Simulation summary

We ran r²SCAN+SOC on cubic Laves phase LaAl2 (Fd-3m) and found that its density of states within about 0.2 eV of the Fermi level is 0.582 states/eV per atom.